First-principles data

When Fe on W's site in 2H-WSe2 (space group P63/mmc) is calculated with r2SCAN+rVV10 (remark: this charge state isn't settled), the nearest-neighbour distance d_NN of Fe (neighbour: Se), charge 0 is 2.41 Å and the off-center displacement of Fe (charge state 0) is 0.12 Å.